First-principles data

Formula & Symmetry & Case & Functional & Remark & Result \\
\hline
Rb$_{2}$ZnCl$_{4}$ & I4/mmm, #139 & - & AM05 & - & elastic constant C33 36.71 GPa; elastic constant C44 6.22 GPa; Poisson's ratio (Hill average) 0.293; longitudinal speed of sound in a polycrystal 3.253 km/s; transverse speed of sound in a polycrystal 1.761 km/s; elastic Debye temperature 190.9 K \\
LiScSTe & Cc, #9 & - & SevenNet-l3i5 (machine-learned potential) & - & shear modulus (Hill average) 9.68 GPa; Young's modulus (Hill average) 26.22 GPa; Poisson's ratio (Hill average) 0.354; longitudinal speed of sound in a polycrystal 3.721 km/s; transverse speed of sound in a polycrystal 1.770 km/s; elastic Debye temperature 194.3 K \\
Zr$_{2}$WTiSi$_{4}$ & Pm, #6 & - & GGA-PBEsol & - & volume 15.7 Å³ per atom \\
Ba$_{2}$InPO$_{6}$ & Fm$\bar{3}$m, #225 & - & HISS+SOC & - & volume 12.0 Å³ per atom \\
Cs$_{3}$RbS$_{2}$ & P$\bar{4}$m2, #115 & - & r²SCAN & - & energy of formation -1.22 eV per atom \\
ThTlInF$_{6}$ & P$\bar{6}$, #174 & +1.5% (0001) biaxial strain & PET-OMat-S (machine-learned potential) & without LO-TO splitting & top optical phonon 417 cm⁻¹ \\
MgCdInBi & Pmmm & - & GGA-PBEsol & - & density of states within about 0.4 eV of the Fermi level 0.407 states/eV per atom; highest zone-centre vibration of the computed cell 183.9 cm⁻¹ \\
CaSc$_{2}$ZrO$_{6}$ & R3, #146 & +2.4% shear deformation between [11$\bar{2}$0] and [0001] & r²SCAN & - & mean distance to the nearest neighbour 2.079 Å; shortest distance from O to its first shell of neighbours 2.032 Å; longest distance from O to its first shell of neighbours 2.495 Å \\